Formula & Space group & Functional & Remark & Result \\
\hline
triclinic Ag$_2$S$_3$SeSiSr & P1 & r²SCAN & signs depend on the cell's orientation & second-harmonic coefficient (d11) -6.68 pm/V; second-harmonic coefficient (d22) -5.06 pm/V; second-harmonic coefficient (d23) 2.55 pm/V; second-harmonic coefficient (d33) -1.71 pm/V; second-harmonic coefficient (d16) -1.70 pm/V; second-harmonic coefficient (d13) 1.46 pm/V \\
hexagonal ClInK$_6$Te$_4$ & P6$_3$mc & r²SCAN & signs depend on the cell's orientation & second-harmonic coefficient (d33) 13.5 pm/V; second-harmonic coefficient (d31) -1.25 pm/V \\